RhCuAl4 (I422), (100) surface, 12.1 Å film
functional: r²SCAN
work function: 4.3 eV

(11-20)-oriented trigonal Ge2 S3 Sn1 surface (P3m1), 7.7 Å thick film
functional: PBE
ionization potential: 4.7 eV

hexagonal GaS (gallium(II) sulfide) (P-6m2), free-standing 2D crystal, 2-layer slab
functional: HSE06@PBE
electron affinity: 3.6 eV

Mg4H2O5 (P-3m1), sheet, 2 layers
functional: r2SCAN+rVV10
electron affinity: 0.6 eV

tetragonal Mg4 O1 Sb2 (I4/mmm)
functional: HSEsol
calculated band gap: 0.7 eV

tetragonal CdIn2Se4 (cadmium indium selenide) (I-42m)
functional: HSE06@PBE
calculated smallest direct gap: 1.490 eV
experiment: CdIn2Se4 (α, P-42m): smallest direct gap = 1.73 eV (absorption edge)

Bi3Te2Se (P3m1)
functional: GFN1-xTB (tight binding)
elastic constant C44: 39.85 GPa
Poisson's ratio (Hill average): 0.359

Al4TaNb3O16 (Immm), neutral Al vacancy (site 2 of 2), 24-atom cell
functional: r²SCAN
calculated widest gap near the Fermi level: 1.826 eV
calculated gap between filled and empty levels: 0.000 eV

trigonal Nb1 S4 Se4 W3 (P3m1), neutral Se-site vacancy (site 3 of 4), cell size N_atoms = 36
functional: GFN1-xTB (tight binding)
density of states within about 0.4 eV of the Fermi level: 0.295 states/eV per atom

monoclinic Al1 As4 Ga3 In2 Sb2 (Cm)
functional: PBE+D3(BJ)
volume: 27 Å³/atom

rhombohedral gold chromium oxide (AuCrO2) (R-3m)
functional: PBE
volume: 12 Å³/atom

InAlSbAs (P3m1), (11-20) surface, 15.3 Å film
functional: PBEsol0
electron affinity: 3.9 eV

wulfenite (lead(II) molybdate) (I41/a), neutral O-site vacancy, cell size N_atoms = 24
functional: r²SCAN
net spin moment of the cell: 2 μB

hexagonal iron germanide (Fe3Ge2) (P-6m2)
functional: r²SCAN
magnetic moment: 1.3 μB/atom
experiment: Fe1.5Ge (alloy, Ni2In type, P63/mmc): saturation moment per atom = 0.84 μB

SnGeBi4Te8 (C2/m), sheet, 2 layers
functional: HSE06
calculated band gap: 0.9 eV

SnPtS4 (P2/m), sheet, 3 layers
functional: PBEsol
electron affinity: 5.0 eV

(001)-oriented rock-salt scandium bismuthide surface (Fm-3m), 14.9 Å thick film
functional: MS2
work function: 4.2 eV

monoclinic scandium indium gallium nitride (Sc2In2GaN5) (Cm)
functional: HSEsol
calculated widest gap near the Fermi level: 2.712 eV
calculated gap between filled and empty levels: 2.712 eV

hexagonal InS (indium monosulfide) (P63/mmc), free-standing 2D crystal, 1 monolayer
functional: PBE+D3(BJ)
electron effective mass: 0.25 m_e

LiCdO2 (R-3m), (11-20) surface, 8.0 Å film
functional: vdW-DF-C09
work function: 5.4 eV

(110)-oriented orthorhombic As1 Ga2 P1 surface (Pmc21), 6.9 Å thick film
functional: PBE
electron affinity: 3.8 eV

rhombohedral CoSi2 (cobalt disilicide) (R-3m), (111) biaxial strain, ε∥ = -2.25%
functional: PBEsol
density of states within about 0.4 eV of the Fermi level: 0.341 states/eV per atom

monoclinic tungsten platinum nickel silicide (W2Pt4NiSi5) (Pm)
functional: PBEsol
density of states within about 0.4 eV of the Fermi level: 0.441 states/eV per atom

monoclinic cobalt platinum nickel silicide (CoPtNi6Si8) (Pm)
functional: PBEsol
calculated band gap: 0.0 eV